Relaxed structures from a DFT study of interstitial He at the 30° Shockley partial in Si (Fd-3m)

They can include metastable forms and reference structures, such as a clean host or a free molecule. Learned potentials proposed many of the starting structures, and made any amorphous part.

The defect in the dipole's cell (HeSi576), relaxed in r2SCAN:
577
Lattice="20.5541 -18.8822 0.9265 19.5229 18.8822 -0.7957 0 0 15.3992" pbc="T T T"
Si 11.995 9.021 -0.31
Si 27.566 9.828 -0.266
Si 25.383 6.671 -0.177
Si 25.362 9.02 -0.186
Si 14.235 9.8 -0.195
Si 14.263 12.165 -0.17
Si 16.552 3.53 -0.084
Si 23.228 3.529 -0.073
Si 16.501 5.886 -0.15
Si 23.173 5.882 -0.126
Si 18.726 6.666 -0.122
Si 18.707 9.022 -0.137
Si 20.931 9.805 -0.134
Si 20.939 12.162 -0.105
Si 16.503 12.949 -0.112
Si 23.158 12.948 -0.132
Si 23.193 15.305 -0.066
Si 21.02 2.74 -0.047
Si 16.566 15.309 -0.036
Si 18.805 16.105 -0.015
Si 12.38 -0.411 0.14
Si 18.916 -0.398 0.082
Si 14.552 0.388 0.068
Si 21.121 0.386 0.061
Si 12.422 -2.778 0.265
Si 25.755 -2.746 0.257
Si 28.088 -6.662 0.408
Si 10.287 -6.033 0.434
Si 10.283 -3.725 0.435
Si 30.323 -5.839 0.512
Si 30.329 -3.446 0.456
Si 8.047 -6.723 0.555
Si 5.877 -2.773 0.67
Si 32.601 -2.72 0.839
Si 5.951 -0.392 0.848
Si 3.787 0.409 0.939
Si 39.55 -0.408 1.064
Si 37.358 0.397 1.114
Si 4.063 2.764 1.161
Si 6.332 3.53 1.243
Si 32.82 -0.375 1.273
Si 6.376 5.894 1.32
Si 33.115 3.61 1.426
Si 33.134 5.949 1.474
Si 8.626 6.647 1.52
Si 30.907 2.875 1.646
Si 28.7 6.72 1.605
Si 28.688 9.058 1.629
Si 10.876 9.838 1.584
Si 9.185 -0.624 1.716
Si 10.95 2.693 1.681
Si 13.137 5.876 1.684
Si 26.506 5.896 1.734
Si 15.36 9.024 1.742
Si 24.253 9.799 1.749
Si 13.174 3.513 1.764
Si 26.551 3.542 1.784
Si 19.843 5.879 1.811
Si 15.369 6.663 1.762
Si 22.06 6.663 1.8
Si 22.038 9.016 1.788
Si 17.591 9.807 1.786
Si 24.253 12.148 1.775
Si 17.609 12.166 1.815
Si 19.838 12.951 1.83
Si 28.832 -0.378 1.941
Si 24.482 0.39 1.938
Si 17.681 2.743 1.863
Si 24.352 2.744 1.851
Si 19.898 3.525 1.868
Si 19.89 15.309 1.902
Si 22.114 16.106 1.883
Si 15.597 -0.4 2.042
Si 22.276 -0.401 1.977
Si 11.246 0.367 2.037
Si 17.803 0.391 2.004
Si 17.963 -16.116 2.091
Si 20.189 -15.32 2.076
Si 20.239 -12.962 2.148
Si 20.178 -3.535 2.114
Si 15.725 -2.754 2.128
Si 22.395 -2.753 2.12
Si 15.822 -12.156 2.201
Si 22.469 -12.178 2.167
Si 15.822 -9.807 2.227
Si 22.486 -9.819 2.197
Si 18.038 -9.025 2.191
Si 24.719 -9.04 2.246
Si 18.016 -6.672 2.179
Si 24.709 -6.678 2.225
Si 13.57 -5.904 2.241
Si 20.233 -5.89 2.17
Si 13.527 -3.552 2.192
Si 26.904 -3.526 2.223
Si 11.387 -9.062 2.345
Si 26.941 -5.89 2.305
Si 9.169 -2.883 2.327
Si 29.128 -2.704 2.31
Si 30.892 0.615 2.259
Si 29.201 -9.853 2.406
Si 11.375 -6.725 2.369
Si 31.451 -6.66 2.471
Si 6.941 -5.954 2.498
Si 6.96 -3.616 2.545
Si 33.701 -5.907 2.667
Si 33.746 -3.542 2.744
Si 7.255 0.366 2.697
Si 36.015 -2.774 2.818
Si 2.718 -0.407 2.857
Si 0.528 0.399 2.907
Si 36.291 -0.418 3.034
Si 34.127 0.385 3.117
Si 7.476 2.706 3.151
Si 34.2 2.767 3.3
Si 32.027 6.721 3.418
Si 9.747 3.432 3.537
Si 29.793 3.72 3.537
Si 9.753 5.824 3.479
Si 29.788 6.029 3.539
Si 11.993 9.029 3.537
Si 11.988 6.647 3.581
Si 27.58 9.814 3.58
Si 14.319 2.735 3.73
Si 27.655 2.769 3.712
Si 16.496 5.881 3.703
Si 23.183 5.881 3.722
Si 18.722 6.664 3.729
Si 25.394 6.673 3.668
Si 18.707 9.021 3.713
Si 25.368 9.024 3.663
Si 14.232 9.811 3.653
Si 20.931 9.806 3.716
Si 14.254 12.18 3.679
Si 20.945 12.164 3.744
Si 16.496 12.953 3.743
Si 23.167 12.951 3.716
Si 27.699 0.402 3.839
Si 21.028 2.741 3.801
Si 16.545 3.524 3.769
Si 23.236 3.527 3.774
Si 16.55 15.313 3.818
Si 23.215 15.309 3.78
Si 18.79 16.106 3.839
Si 18.958 -0.396 3.92
Si 25.527 -0.398 3.913
Si 14.439 0.385 3.949
Si 21.163 0.388 3.899
Si 21.276 -16.115 3.993
Si 16.884 -15.313 4.04
Si 23.518 -15.321 4.02
Si 19.056 -2.749 4.028
Si 12.226 -0.429 4.047
Si 16.918 -12.956 4.107
Si 23.575 -12.962 4.095
Si 19.137 -12.171 4.082
Si 19.146 -9.814 4.113
Si 21.369 -9.033 4.118
Si 21.351 -6.676 4.104
Si 16.903 -5.891 4.105
Si 23.577 -5.897 4.134
Si 16.848 -3.539 4.052
Si 23.526 -3.541 4.068
Si 12.415 -2.774 4.122
Si 25.746 -2.746 4.109
Si 25.818 -12.187 4.162
Si 12.508 -9.83 4.24
Si 25.844 -9.82 4.185
Si 14.713 -9.027 4.161
Si 14.693 -6.678 4.154
Si 28.084 -9.04 4.303
Si 28.093 -6.66 4.256
Si 10.244 -5.913 4.291
Si 10.224 -3.553 4.299
Si 30.346 -3.451 4.298
Si 8.044 -6.722 4.405
Si 30.332 -5.84 4.357
Si 5.918 -2.791 4.513
Si 6.131 -0.429 4.636
Si 32.632 -2.731 4.662
Si 3.923 0.392 4.744
Si 30.937 0.614 4.716
Si 32.992 -0.398 5.015
Si 39.498 -0.408 4.952
Si 37.308 0.398 5.013
Si 4.082 2.756 5.001
Si 6.345 3.52 5.077
Si 33.134 3.622 5.244
Si 6.385 5.888 5.161
Si 33.14 5.958 5.318
Si 30.935 2.87 5.366
Si 8.631 6.646 5.365
Si 10.875 9.842 5.434
Si 10.922 2.68 5.546
Si 13.127 5.867 5.536
Si 28.693 6.732 5.498
Si 28.686 9.066 5.5
Si 13.159 3.5 5.617
Si 26.542 3.546 5.636
Si 26.5 5.9 5.592
Si 15.361 6.659 5.611
Si 22.063 6.663 5.646
Si 15.356 9.023 5.588
Si 22.038 9.015 5.636
Si 17.589 9.804 5.634
Si 24.253 9.797 5.598
Si 24.249 12.145 5.629
Si 28.99 -0.357 5.693
Si 17.686 2.744 5.71
Si 24.345 2.745 5.709
Si 19.902 3.526 5.715
Si 19.846 5.88 5.659
Si 17.61 12.163 5.662
Si 19.84 12.951 5.677
Si 19.893 15.309 5.745
Si 22.122 16.107 5.724
Si 15.633 -0.401 5.847
Si 17.829 0.392 5.825
Si 24.446 0.391 5.833
Si 17.956 -16.114 5.95
Si 20.184 -15.317 5.932
Si 22.249 -0.402 5.856
Si 20.236 -12.959 6.001
Si 15.827 -12.151 6.046
Si 22.466 -12.173 6.02
Si 22.487 -9.813 6.047
Si 18.039 -9.023 6.042
Si 18.014 -6.671 6.033
Si 20.231 -5.89 6.023
Si 13.534 -3.555 6.04
Si 20.175 -3.536 5.966
Si 15.731 -2.754 5.97
Si 22.39 -2.754 5.972
Si 11.089 0.348 5.987
Si 15.823 -9.803 6.077
Si 24.721 -9.033 6.097
Si 24.716 -6.67 6.074
Si 13.576 -5.907 6.084
Si 26.92 -3.51 6.068
Si 29.157 -2.688 6.147
Si 11.388 -9.065 6.17
Si 11.379 -6.729 6.17
Si 26.951 -5.878 6.151
Si 29.202 -9.853 6.254
Si 31.446 -6.656 6.325
Si 9.143 -2.873 6.305
Si 6.935 -5.958 6.353
Si 6.943 -3.621 6.424
Si 33.693 -5.9 6.523
Si 33.737 -3.531 6.6
Si 35.998 -2.764 6.676
Si 2.777 -0.405 6.656
Si 0.585 0.398 6.72
Si 7.09 0.394 6.651
Si 36.168 -0.399 6.924
Si 9.141 -0.621 6.961
Si 33.973 0.443 7.009
Si 7.447 2.724 7.021
Si 34.165 2.801 7.153
Si 9.745 5.829 7.333
Si 32.031 6.721 7.267
Si 9.732 3.441 7.393
Si 29.841 3.567 7.359
Si 29.827 5.923 7.376
Si 11.984 6.647 7.431
Si 11.993 9.027 7.385
Si 27.566 9.828 7.432
Si 25.383 6.671 7.521
Si 25.362 9.02 7.514
Si 14.232 9.809 7.5
Si 14.257 12.177 7.524
Si 27.854 0.416 7.636
Si 14.332 2.736 7.575
Si 27.661 2.764 7.554
Si 16.552 3.531 7.615
Si 23.228 3.53 7.626
Si 16.501 5.887 7.55
Si 23.174 5.882 7.574
Si 18.726 6.666 7.577
Si 18.707 9.023 7.563
Si 20.931 9.805 7.566
Si 20.939 12.162 7.595
Si 23.158 12.948 7.568
Si 16.499 12.953 7.586
Si 23.193 15.305 7.634
Si 25.639 -0.395 7.731
Si 21.02 2.74 7.653
Si 16.556 15.312 7.661
Si 18.799 16.106 7.684
Si 21.288 -16.115 7.837
Si 12.38 -0.411 7.84
Si 18.916 -0.398 7.782
Si 14.552 0.389 7.768
Si 21.12 0.386 7.761
Si 16.868 -15.309 7.893
Si 23.529 -15.324 7.861
Si 23.581 -12.964 7.939
Si 19.134 -12.17 7.934
Si 16.841 -3.536 7.904
Si 23.53 -3.536 7.913
Si 19.049 -2.751 7.879
Si 16.912 -12.953 7.959
Si 25.824 -12.193 8.006
Si 19.147 -9.814 7.963
Si 25.846 -9.824 8.032
Si 14.708 -9.03 8.013
Si 21.37 -9.031 7.969
Si 14.683 -6.681 8.007
Si 21.355 -6.674 7.953
Si 16.894 -5.89 7.956
Si 23.582 -5.894 7.982
Si 12.422 -2.778 7.965
Si 25.754 -2.746 7.951
Si 12.494 -9.815 8.091
Si 28.091 -6.658 8.107
Si 10.288 -6.034 8.133
Si 10.284 -3.725 8.135
Si 28.084 -9.04 8.151
Si 30.326 -5.831 8.212
Si 30.334 -3.437 8.159
Si 8.047 -6.724 8.254
Si 5.876 -2.773 8.37
Si 32.615 -2.695 8.511
Si 5.951 -0.392 8.548
Si 3.786 0.409 8.64
Si 39.551 -0.408 8.766
Si 37.36 0.398 8.817
Si 32.83 -0.326 8.922
Si 4.063 2.764 8.862
Si 6.331 3.529 8.943
Si 6.376 5.893 9.019
Si 33.12 3.619 9.125
Si 33.137 5.956 9.174
Si 8.625 6.646 9.219
Si 30.897 2.931 9.332
Si 28.699 6.724 9.305
Si 28.687 9.06 9.328
Si 10.876 9.837 9.282
Si 9.185 -0.624 9.416
Si 10.95 2.693 9.381
Si 13.136 5.878 9.382
Si 26.506 5.898 9.434
Si 15.357 9.028 9.439
Si 24.254 9.799 9.449
Si 13.174 3.515 9.463
Si 26.55 3.545 9.484
Si 19.844 5.88 9.511
Si 15.368 6.666 9.46
Si 22.061 6.663 9.5
Si 22.038 9.016 9.487
Si 17.589 9.808 9.484
Si 24.254 12.148 9.474
Si 17.606 12.168 9.514
Si 19.836 12.952 9.529
Si 28.842 -0.384 9.644
Si 24.48 0.391 9.638
Si 17.681 2.743 9.563
Si 24.352 2.745 9.551
Si 19.898 3.525 9.568
Si 19.886 15.31 9.601
Si 22.111 16.106 9.583
Si 15.597 -0.4 9.742
Si 22.275 -0.4 9.677
Si 11.246 0.367 9.736
Si 17.803 0.391 9.704
Si 17.962 -16.115 9.791
Si 20.188 -15.32 9.776
Si 20.238 -12.962 9.848
Si 20.179 -3.535 9.813
Si 15.726 -2.753 9.828
Si 22.396 -2.753 9.819
Si 15.825 -12.151 9.9
Si 22.468 -12.18 9.867
Si 15.824 -9.803 9.927
Si 22.485 -9.82 9.896
Si 18.04 -9.023 9.891
Si 24.717 -9.044 9.945
Si 18.017 -6.671 9.879
Si 24.706 -6.682 9.924
Si 13.571 -5.904 9.941
Si 20.234 -5.889 9.87
Si 13.527 -3.551 9.891
Si 26.887 -3.534 9.919
Si 30.887 0.687 9.909
Si 11.388 -9.062 10.045
Si 26.937 -5.897 10.004
Si 9.169 -2.883 10.027
Si 29.107 -2.733 10.021
Si 29.2 -9.854 10.105
Si 11.375 -6.725 10.069
Si 31.449 -6.664 10.17
Si 6.942 -5.955 10.198
Si 6.96 -3.617 10.245
Si 33.697 -5.901 10.364
Si 33.735 -3.535 10.444
Si 7.255 0.365 10.396
Si 36.007 -2.775 10.52
He 31.392 -1.629 10.587
Si 2.715 -0.407 10.558
Si 0.524 0.398 10.61
Si 36.281 -0.419 10.732
Si 34.111 0.373 10.817
Si 7.476 2.706 10.851
Si 34.192 2.758 11.002
Si 32.028 6.721 11.12
Si 9.747 3.432 11.237
Si 29.789 3.733 11.243
Si 9.752 5.823 11.179
Si 29.785 6.039 11.244
Si 11.993 9.027 11.236
Si 11.988 6.646 11.28
Si 27.581 9.813 11.283
Si 14.318 2.735 11.429
Si 27.655 2.772 11.411
Si 16.495 5.882 11.401
Si 23.184 5.882 11.422
Si 18.721 6.664 11.427
Si 25.394 6.674 11.369
Si 18.706 9.022 11.411
Si 25.368 9.024 11.363
Si 14.231 9.812 11.352
Si 20.93 9.806 11.415
Si 14.252 12.182 11.376
Si 20.944 12.164 11.442
Si 16.494 12.953 11.442
Si 23.167 12.95 11.415
Si 27.7 0.403 11.533
Si 21.029 2.741 11.501
Si 16.544 3.525 11.467
Si 23.237 3.528 11.474
Si 16.547 15.312 11.518
Si 23.214 15.308 11.478
Si 18.786 16.105 11.539
Si 18.958 -0.396 11.62
Si 25.528 -0.398 11.611
Si 14.439 0.386 11.649
Si 21.163 0.388 11.599
Si 21.273 -16.117 11.694
Si 16.877 -15.317 11.74
Si 23.515 -15.324 11.72
Si 19.057 -2.749 11.727
Si 12.226 -0.429 11.747
Si 16.915 -12.959 11.807
Si 23.572 -12.965 11.795
Si 19.135 -12.173 11.782
Si 19.144 -9.816 11.813
Si 21.368 -9.034 11.818
Si 21.35 -6.677 11.804
Si 16.903 -5.89 11.805
Si 23.576 -5.899 11.834
Si 16.849 -3.538 11.752
Si 23.523 -3.542 11.768
Si 12.415 -2.774 11.822
Si 25.742 -2.746 11.81
Si 25.814 -12.193 11.862
Si 12.509 -9.83 11.941
Si 25.838 -9.827 11.885
Si 14.714 -9.026 11.862
Si 14.693 -6.677 11.854
Si 28.077 -9.052 12.003
Si 28.081 -6.677 11.958
Si 10.244 -5.913 11.991
Si 10.225 -3.553 11.998
Si 30.325 -3.517 12.032
Si 8.045 -6.724 12.105
Si 30.322 -5.885 12.07
Si 5.917 -2.792 12.212
Si 6.13 -0.43 12.335
Si 32.635 -2.787 12.412
Si 3.923 0.391 12.443
Si 30.939 0.631 12.389
Si 32.973 -0.427 12.721
Si 39.488 -0.408 12.654
Si 37.293 0.394 12.717
Si 4.082 2.754 12.701
Si 6.345 3.518 12.777
Si 33.135 3.618 12.948
Si 6.383 5.885 12.861
Si 33.141 5.954 13.02
Si 30.936 2.872 13.068
Si 8.63 6.641 13.066
Si 10.876 9.828 13.139
Si 10.922 2.68 13.246
Si 13.127 5.867 13.236
Si 28.695 6.729 13.207
Si 28.687 9.064 13.205
Si 13.159 3.499 13.317
Si 26.544 3.547 13.336
Si 26.5 5.9 13.292
Si 15.361 6.659 13.31
Si 22.063 6.662 13.345
Si 15.356 9.022 13.287
Si 22.037 9.015 13.335
Si 17.589 9.803 13.334
Si 24.252 9.797 13.298
Si 24.249 12.145 13.328
Si 28.998 -0.356 13.38
Si 17.686 2.744 13.409
Si 24.347 2.745 13.409
Si 19.902 3.526 13.414
Si 19.846 5.881 13.358
Si 17.611 12.162 13.361
Si 19.841 12.95 13.376
Si 19.894 15.308 13.443
Si 22.122 16.106 13.422
Si 15.633 -0.4 13.546
Si 17.829 0.392 13.524
Si 24.447 0.391 13.532
Si 17.95 -16.118 13.65
Si 20.179 -15.32 13.632
Si 22.25 -0.402 13.556
Si 20.233 -12.962 13.701
Si 15.827 -12.152 13.746
Si 22.464 -12.175 13.72
Si 22.485 -9.815 13.748
Si 18.039 -9.024 13.742
Si 18.014 -6.672 13.733
Si 20.231 -5.891 13.723
Si 13.534 -3.555 13.74
Si 20.175 -3.536 13.666
Si 15.731 -2.754 13.669
Si 22.39 -2.754 13.673
Si 11.089 0.348 13.687
Si 15.823 -9.804 13.777
Si 24.719 -9.036 13.797
Si 24.713 -6.672 13.774
Si 13.576 -5.907 13.784
Si 26.913 -3.512 13.771
Si 11.388 -9.065 13.871
Si 11.379 -6.729 13.87
Si 26.947 -5.881 13.852
Si 29.148 -2.692 13.852
Si 29.2 -9.859 13.955
Si 31.449 -6.676 14.034
Si 9.143 -2.873 14.004
Si 6.935 -5.958 14.053
Si 6.942 -3.621 14.123
Si 33.696 -5.918 14.232
Si 33.751 -3.554 14.336
Si 7.09 0.394 14.35
Si 36.003 -2.77 14.384
Si 2.776 -0.406 14.354
Si 0.583 0.397 14.418
Si 36.147 -0.403 14.629
Si 9.141 -0.621 14.66
Si 33.937 0.418 14.727
Si 7.447 2.723 14.721
Si 34.156 2.781 14.858
Si 9.745 5.827 15.034
Si 32.03 6.719 14.967
Si 9.732 3.439 15.094
Si 29.852 3.547 15.074
Si 29.831 5.908 15.083
Si 11.985 6.643 15.133
Si 27.857 0.416 15.325
Si 14.332 2.735 15.275
Si 27.663 2.763 15.253
Si 25.641 -0.396 15.43
Si 21.287 -16.116 15.536
Si 16.859 -15.319 15.594
Si 23.528 -15.324 15.56
Si 23.58 -12.965 15.638
Si 19.13 -12.174 15.634
Si 16.84 -3.537 15.604
Si 23.53 -3.536 15.616
Si 19.049 -2.751 15.579
Si 16.907 -12.96 15.659
Si 25.823 -12.195 15.706
Si 19.145 -9.817 15.663
Si 25.844 -9.825 15.732
Si 14.708 -9.032 15.712
Si 21.369 -9.033 15.669
Si 14.682 -6.682 15.707
Si 21.354 -6.675 15.653
Si 16.893 -5.891 15.656
Si 23.58 -5.894 15.683
Si 12.494 -9.817 15.791
Si 28.083 -9.043 15.851
